First-principles data

formula	space group	system	method	remark	result
amorphous 1:2:1 indium-gallium-zinc oxide	-	O atom (of a hydroxyl; neighbours Zn at 1.99 Å (which has 4 O), Zn at 2.02 Å (4 O), Zn at 2.14 Å (4 O); H at 0.966 Å; 0.97 Å from the defect) at interstitial H (charge -1; as a hydroxyl; nearest metals Zn at 2.5 Å, Zn at 2.5 Å, Zn at 2.5 Å, Ga at 3.2 Å and Ga at 3.2 Å)	r²SCAN	not checked against measurements; a learned potential made the glass; metals trap two of the electrons, and in HSE06 such forms are almost never as stable as charge +1; includes a lasting rearrangement of the glass; without the cell's charged background, about 0.2 eV higher per unit of positive charge; with the core hole its sign may differ	initial-state O 1s binding energy relative to the average for oxygen in the defect-free film 0.87 eV; initial-state O 1s core-level shift (CLS) from the same atom's binding energy in the pristine structure 1.27 eV
AbC AbC-stacked parallel SnS2-on-ZrS2 heterobilayer	-	sites labeled bottom to top, uppercase for anions and lowercase for cations, strained to the same lattice parameter	rev-vdW-DF2	not checked against measurements	potential step ΔV (upper minus lower vacuum) -38.8 mV; interlayer shear mode of rigid layers 20.6 cm⁻¹; interlayer breathing frequency ω_LB in the rigid-layer model 37.3 cm⁻¹
α-AlF3(01-12) with one added AlF3 unit	-	reaction Al* + 3 F* + pyridine(g) → AlF3(py)(g) (py = pyridine) at the added Al atom (originally bonded to 5 F), 1.92 nm² cell	RPBE//r2SCAN+rVV10	not checked against measurements	overall reaction energy, normalized per atom removed 0.28 eV
wurtzite GaN alloyed with B at 4.17% of the cation sites	-	(0001) film, -1% epitaxial strain, one Ga46B2N48 SQS supercell, single-domain state	r2SCAN+rVV10	not checked against measurements	piezoelectric tensor element e33 0.62 C/m2; piezoelectric tensor element e31 -0.52 C/m2; piezoelectric tensor element e15 -0.34 C/m2; substrate-clamped piezoelectric coefficient (e31,f) -0.67 C/m2
near-interface N dangling bond back-bonded to two Si for Si3N4 on polar Al0.25Ga0.75N faces	-	2.4 Å into the amorphous Si3N4 from interface 2, the N face, (000-1), of Al0.25Ga0.75N against Si3N4, total charge 0, reaction: N• + H2 → N-H + H	HISS + transition-state theory with a kT/h prefactor	one path at one site in one model; the released atom ends up bonded, not free; not checked against measurements	log10(k_f/s⁻¹) with zero-point energy correction at 125 °C 1.5; log10(k_f/s⁻¹) with zero-point energy correction at 400 °C 6.4
NbSi2	#180	Ti substitutional on Si	r2SCAN + defect scattering theory	not checked against measurements	direction-averaged residual resistivity per atomic percent in the dilute limit 41.5 μΩ cm per at.%; dρ_0,a/dc (c → 0) 48.6 μΩ cm per at.%; Δρ_0,c per at.% in the dilute limit 27.1 μΩ cm per at.%
Ru cluster (n = 4) deposited on α-cristobalite SiO2(101) with 4.9 Q³ (single) silanols per nm²	-	lowest-energy structure found, unreacted with the surface	HSE06+D3(BJ)//r2SCAN+rVV10	the same calculation in r2SCAN+rVV10 missed its lab check; rests on an intact structure that is metastable against reacting with the surface	cohesive energy per atom of the adsorbed cluster, including its bonding to the surface, vs. free atoms (positive = bound) 2.49 eV; ΔE of fission into supported clusters of size 2 and 2 3.48 eV
wurtzite AlN co-doped with Ca (16.7% of cation sites) and Si (16.7% of cation sites)	-	(0001) film, +1% epitaxial strain, one Al32Ca8Si8N48 SQS supercell, single-domain state	r2SCAN+rVV10	-	electronic (clamped-ion) part of the piezoelectric coefficient e33 -0.42 C/m2; internal-strain contribution to the piezoelectric constant e33 1.68 C/m2; clamped-ion elastic modulus C33 415 GPa
O vacancy in a stack of orthorhombic Hf0.5Zr0.5O2 between W(001) electrodes with 6.0 more O per nm²	-	d = 2.1 Å from the electrode's outermost plane, interface 1, 1 W + 2 Zr coordination, 7.5×10¹³ cm^-2	LAK	one site in one model; not checked against measurements	formation energy at the metal gate Fermi level, chemical potential from O2 molecules 4.74 eV; O scavenging energy with the electrode interior taking up this site's O interstitially (negative = energy gain) 5.04 eV; energy change on moving this site's O atom to the closer interface (negative if energetically favorable) 0.60 eV
Pt(111) (clean surface)	-	reaction C5H14NSi* + H2O → SiMe3(NMe2) + OH* at a full inhibitor layer of (dimethylamino)trimethylsilane (bound by SiMe3(NMe2) → SiC5H14N* + ½ H2; 1.8 per nm²), in-plane cell area 1.67 nm²	RPBE//r2SCAN+rVV10	r2SCAN+rVV10 missed its lab check on layers' densities and losses	activation barrier from the adsorbed state 1.61 eV; E_TS relative to the separated reactants 1.81 eV; energy of the adsorbed products relative to the separated reactants 0.95 eV; reaction energy to the fully separated products, referenced to the separated reactants -0.10 eV; product desorption energy -1.05 eV
product-side complex on the gas-phase ligand-exchange pathway from VOCl3 + Zn(C2H5)2 to VO(C2H5)Cl2 + Zn(C2H5)Cl	-	2S+1 = 1	PW6B95-D3(BJ)//ωB97X-D3(BJ)	not checked against measurements	298 K enthalpy referenced to the isolated reactants -96.1 kJ/mol
AbBcA BaCcB → AbBcA CbAaC sliding pathway of bilayer α-In2Se3 with its four-coordinate sides on the outside	-	biaxially strained by -1%, stacking written from the bottom layer up, anion sites capitalized	HSE06-D3(BJ) on r2SCAN+rVV10 geometries	not checked against measurements; a layer's own planes slip at some shifts, so it may keep its form only by symmetry	change in the electrostatic potential step (top vacuum minus bottom vacuum) -26.9 mV; switchable 2D sheet polarization (half the size of the change in dipole per area normal to the plane) 0.119 pC/m
InGaZnO4	P2/m	Al on Zn's site, with its cations ordered, in its lowest form at each charge	r²SCAN	not checked against measurements	relaxation volume in charge state +1 with the Fermi level at the valence band maximum -2.5 Å³; defect relaxation volume in charge state +1 at E_F = E_CBM 0.7 Å³; slope of defect formation energy vs. (001) biaxial tensile strain, charge state +1, Fermi level at VBM 116 meV/%; formation energy change per unit tensile strain under [100] uniaxial stress, q = +1, E_F at the valence band maximum 35 meV/%
layered Ruddlesden-Popper perovskite Sr2ZrO4	-	Pbca, epitaxial (001) film, biaxial strain -2%	r2SCAN+rVV10	not checked against measurements	average distance from Sr to its bonded neighbors 2.594 angstrom; minimum first-shell bond length R_min of Sr 2.439 angstrom; effective CN of Sr atoms 6; maximum deviation of strontium from its ideal crystallographic position 0.18 angstrom; average distance from Zr to its bonded neighbors 2.087 angstrom; minimum first-shell bond length R_min of Zr 2.072 angstrom
1T-Nb2CS2	-	cell and coordinates from the r²SCAN meta-GGA	r2SCAN + Boltzmann transport with a constant mean free path	this method missed its lab check; without dispersion, so weakly bound layers or chains may lie too far apart; so anisotropic that a polycrystal's value can lie far from the mean; numerically unsure, as it hardly conducts in one direction	low-field ordinary Hall constant at 295 K for a field applied along the a direction (positive if hole-like) -3.54 ×10⁻¹⁰ m³/C; 295 K low-field ordinary Hall coefficient (B along c, electrons negative, holes positive) -6.21 ×10⁻¹⁰ m³/C; 295 K ordinary Hall coeff. (low field, avg. over directions, − for electrons, + for holes) -4.43 ×10⁻¹⁰ m³/C
reaction AlCpCl2* → AlCpCl* + Cl* on Al-terminated RuAl(100)	-	-	r2SCAN+rVV10//rev-vdW-DF2	this method puts whole depositions too far uphill	ΔE_r (each adsorbed species calculated separately) 0.54 eV
the aqueous cleavage of the Al-O bond of Al(OH)2(H2O)-OSi(OH)3 (a cluster model of a silicate of Al) by HF with H3O⁺	-	3 further explicit waters, etchant at 1 mol/L, its parts already together, a path on which the metal first binds the new group	ωB97M-V/C-PCM//B3LYP-D4	this method missed its lab check; includes the metal's uptake of water; the metal may hold too few waters; forms with a further bridge, which can be much lower, were left out	relative free energy of the product complex (PC) at 25 °C, with the sum of the isolated reactants set to zero -38.7 kJ/mol
RhAl	#221	freestanding (110) thin film (t = 1.05 nm), slab of 5 atomic layers, ordered O adlayer (8 atoms/nm²) on the top surface	r²SCAN	-	relaxed interlayer distance between layers 1 and 2 from the top 2.176 angstrom; relaxed interlayer distance between layers 2 and 3 from the top 2.080 angstrom; relaxed interlayer distance between layers 3 and 4 from the top 2.103 angstrom
Pd2Al3	#164	Pd-rich by 0.2 at.%	r2SCAN + transition-state theory with r2SCAN vibrations	this method missed its lab check on diffusion in compounds; a lower path may exist	E_a of the formula-unit net-transport diffusivity (not tracer) at 300 °C, ∥ c 4.11 eV; log10 of the mass-transport (not tracer) diffusion coefficient of whole formula units in cm²/s at 100 °C along the c axis -51.9; log10 of the mass-transport (not tracer) diffusion coefficient of whole formula units in cm²/s at 300 °C along the c axis -32.6; log10 of the mass-transport (not tracer) diffusion coefficient of whole formula units in cm²/s at 400 °C along the c axis -27.2; D_0 for net transport of whole formula units (not tracer), ∥ c 4000 cm²/s; pressure-derived activation volume V_a of the formula-unit mass-transport diffusivity (non-tracer), along [001] 0.53 atomic volumes
substitutional zirconium on the nitrogen sublattice of an unsupported β-ZrNCl monolayer	-	-	HSE06	a shallow level, mostly set by the cell's size; depends on the cell's size; the same atoms are lower as another defect; such values missed their lab check	trap level E_t − E_v (0/+) 2.50 eV; trap depth E_c − E_t (0/+) 0.39 eV; (+1/0) charge transition level relative to the vacuum level -4.93 eV
gas-phase dissociative electron attachment e⁻ + GeH2(NHMe2) → GeH(NHMe2)⁻ (as loosely held pieces) + H	-	-	r2SCAN-D4//ωB97X-D3(BJ)	not checked against measurements	minimum energy thermochemically required for the reaction at 0 K 2.50 eV
(010)-oriented 180° domain boundary in polar orthorhombic HfO2, space group Pca2_1	-	with the tetragonal pattern reversed and the polar layers in register, which is locally Pbca	LDA on r2SCAN+rVV10 geometries	not checked against measurements	domain wall energy -39.9 mJ/m²; coherent domain-wall motion barrier per step, with O kept in its cation tetrahedron 578.7 mJ/m²
wurtzite AlN co-doped with Mg (4.17% of cation sites) and Si (4.17% of cation sites)	-	fully relaxed, single Al44Mg2Si2N48 SQS, single domain	r²SCAN	not checked against measurements	piezoelectric tensor element e33 1.45 C/m2; piezoelectric tensor element e31 -0.57 C/m2; piezoelectric tensor element e15 -0.30 C/m2; substrate-clamped piezoelectric coefficient (e31,f) -0.98 C/m2
Si-I	-	vanadium interstitial, charge 0, spin 5/2, about Td symmetry, nucleus: Si with 4 Si at 2.35 to 2.36 Å, 8.18 Å from the atom with the most spin, mean of 12 alike	DD-PBE0 on HSE06 geometries	the ground state is unsure; the isotropic part lacks core polarization	isotropic hyperfine constant a(²⁹Si) -1.39 MHz; silicon-29 dipolar hyperfine coupling constant (A∥ − A_iso)/2 -0.10 MHz
adsorbed SiI2 on the Si termination of C49-TiSi2(021) (indexed with a < c < b)	-	-	RPBE//rev-vdW-DF2	the same calculation in rev-vdW-DF2 missed its lab check on binding energies; an adsorbate has partly split; some starts fell apart, so it may be short-lived	Gibbs adsorption energy within the harmonic approximation at 200 °C and 10 Pa 0.05 eV; Gibbs adsorption energy within the harmonic approximation at 300 °C and 10 Pa 0.32 eV; Gibbs adsorption energy within the harmonic approximation at 400 °C and 10 Pa 0.58 eV
gaseous RhCp(C2H4)	-	name: (cyclopentadienyl)(ethylene)rhodium	B2GP-PLYP-D3(BJ)//ωB97X-D3(BJ)	not checked against measurements	IE_v 6.99 eV; adiabatic ionisation potential (AIP) 6.70 eV; vertical electron affinity (VEA) 0.65 eV; electron affinity (adiabatic) 0.95 eV; vertical electron detachment energy of the anion 1.42 eV
gaseous W(NtBu)(NMe2)2	-	name: (tert-butylimido)bis(dimethylamido)tungsten	ωB97M-V//ωB97X-D3(BJ)	not checked against measurements	IE_v 5.78 eV; adiabatic ionisation potential (AIP) 5.74 eV; electron affinity (adiabatic) 0.28 eV; vertical electron detachment energy of the anion 0.82 eV
amorphous 5:1:3 indium-gallium-zinc oxide	-	In atom (with a share of the trapped electrons; neighbours O at 2.12, 2.13, 2.14 and 2.19 Å; nearest metal In at 3.02 Å; 1.69 Å from the defect) at an O vacancy (charge 0; the missing O was bonded to 4 In; nearest metals In at 1.7 Å, In at 1.9 Å, In at 2.1 Å, In at 2.6 Å and Zn at 3.2 Å)	r2SCAN ΔSCF	not checked against measurements; a learned potential made the glass; it may ionize in a larger cell	In 3d chemical shift in binding energy, referenced to the average of all In sites in the defect-free film -0.40 eV
unimolecular decomposition of NbCl4(g) to NbCl3(g) and Cl(g)	-	-	B2GP-PLYP-D3(BJ)//ωB97X-D3(BJ)	not checked against measurements	dissociation energy at 0 K 4.18 eV
Si + Hf system (two neutral atoms in free space)	-	lowest-energy state found, with respect to the isolated atoms	scalar-relativistic r2SCAN	not checked against measurements	E_int at R = 0.6 Å 780.9 eV; E_int at R = 0.7 Å 457.5 eV; E_int at R = 0.8 Å 286.0 eV
Ta adatom on free-standing 1H-MoS2 monolayer with a MoS_6 vacancy, one Mo removed with all six nearest S	-	saddle-point geometry for through-sheet diffusion	r2SCAN+rVV10	-	E_def of the sheet 1.40 eV
the (101)[010] symmetric tilt grain boundary in rutile SnO2	-	-	GGA-PBEsol	from thin grains and few k-points, so it can be tenths of an eV off	E_HOMO − E_VBM,bulk -0.07 eV; energy of the lowest empty state relative to the bulk conduction-band edge -0.03 eV